Calculated properties

compound; system; functional; remark; result
silicon; As_{Si}-Pt_{Si} complex, charge 0, spin 1/2, about Cs symmetry, nucleus: Si with 1 Pt at 2.33 Å and 3 Si at 2.33 to 2.40 Å, 2.33 Å from the atom with the most spin, mean of 2 alike; HSE06; -; "N↑ − N↓ in the atom's Voronoi cell 0.156 electrons; s-orbital spin population in the atom's PAW sphere 0.011 electrons; p-orbital spin population in the atom's PAW sphere 0.052 electrons; d-projected spin magnetization within the atom's PAW sphere 0.002 electrons"
amorphous In-Ga-Zn oxide (In:Ga:Zn = 1:3:6); "O atom (bonded to 1 Ga and 3 Zn; 3.15 Å from the defect) at interstitial H (charge -1; as a hydroxyl; nearest metals Zn at 2.5 Å, Zn at 2.5 Å, Zn at 2.6 Å, Zn at 2.8 Å and Zn at 3.0 Å)"; LAK on r2SCAN geometries; "such values missed their lab check; a learned potential made the glass; it may ionize in a larger cell; metals trap two of the electrons, and in HSE06 such forms are almost never as stable as charge +1; the sign means little, as η is near 1"; C_Q(¹⁷O) 2.57 MHz
the gas-phase dissociative electron attachment e⁻ + SiMe3(nPr) → SiMe2(nPr)⁻ + CH3; -; CCSD(T)//ωB97X-D3(BJ); not checked against measurements; minimum energy thermochemically required for the reaction at 0 K 2.94 eV
α-cristobalite SiO2 (101) with silanol number αOH = 4.9 nm⁻² (single silanols); "O atom (in a molecule with no bond to the surface; bonded to H and C; accepting 2 H bonds from O, donating an H bond to O) of intact adsorbed BuOH, surface concentration Γ = 0.61 nm⁻²"; PBEsol ΔSCF on r2SCAN+rVV10 geometries; its lab check passed, but had no case like this; "binding energy Eb of the oxygen 1s level with respect to the vacuum level of the surface without adsorbates (calibrated to one measured line) 538.82 eV; O 1s binding energy shift relative to the substrate peak 0.87 eV"
appearance of Cl⁺ from gaseous CuCl(N2) under electron impact (co-products: Cu(N2) + 2 e⁻); -; B2GP-PLYP-D3(BJ)//ωB97X-D3(BJ); "not checked against measurements; a ligand is only loosely held, with no true bond"; minimum energy thermochemically required for the reaction at 0 K 17.69 eV
AlN(10-10), with one F on each top Al and one H on each top N, after replacing 2.2 N per nm² by 3 F each; reaction N(surface) + 3/2 F2(g) → 3 F(surface) + 1/2 N2(g), 0.93 nm² cell; RPBE//r2SCAN+rVV10; "not checked against measurements; a rebuilt layer, which a real surface needn't reach"; mean energy change of the reaction on going from zero to this coverage -8.99 eV
clean Mo(110) surface; "MoO2Cl2 adsorbed on a full inhibitor layer of (diethylamino)trimethylsilane (bound by SiMe3(NEt2) → C4H10N* + SiC3H9*; 1.3 per nm²), 1.54 nm² of surface per supercell"; rev-vdW-DF2//r2SCAN+rVV10; not checked against measurements; non-dissociative adsorption energy (negative if bound) -0.99 eV
a-InGaZnO (In:Ga:Zn = 3:1:2); Zn atom (bonded to 5 O at 2.00 to 2.26 Å), melt-quench model no. 5, without defects; r2SCAN with semicore states; "such values missed their lab check; a learned potential made the glass"; ⁶⁷Zn quadrupole coupling C_Q (eQV_zz/h) -8.8 MHz